We ran transition-state theory on rev-vdW-DF2//r²SCAN+rVV10 on the reaction O-H* + Mo(PhEt)2 → O-Mo(PhEt)(PhEt·H)* (Mo(PhEt)2 = bis(ethylbenzene)molybdenum) on amorphous SiO2 film surface with an areal OH density of 4.1/nm² (1.45 nm² cell, gas at 10 Pa) (remark: this method missed its lab check on sticking probabilities; a lower path may exist; an approximate top, which may be no true saddle; one patch of a glass that a learned potential made; the product can fall back, so it assumes a further step that takes 1 s; the slab has a lower form) and found that its log10 of the net rate per site in s⁻¹, ignoring competing reactions (150 °C) is -4.7, its log10 of the net rate per site in s⁻¹, ignoring competing reactions (250 °C) is -6.8, its log10 of the net rate per site in s⁻¹, ignoring competing reactions (350 °C) is -8.2 and its log10 of the net rate per site in s⁻¹, ignoring competing reactions (450 °C) is -9.2.